Crystal	Space group	Case	Method	Remark	Formation energy [eV per atom]
ordered ZrSnS0.5Se3.5	No. 8	two-dimensional structure, layer number N = 1	DFT-LDA	doubtful: it includes the strain energy of another functional's geometry	-0.78